compound	symmetry	system	method	remark	energy of substitution [eV]
Hf₃TiAl₈	R3m	Nb_Hf center (next to 12 Al, 1 Hf and 3 Ti), on 1 of 12 sublattice sites	DFT-PBEsol	-	0.62
Ni3Ti-type TiPt₃	-	Li_Pt center (site 2 of 2), on 1 of 24 sublattice sites	rev-vdW-DF2	doubtful: it includes the strain energy of another functional's geometry	0.23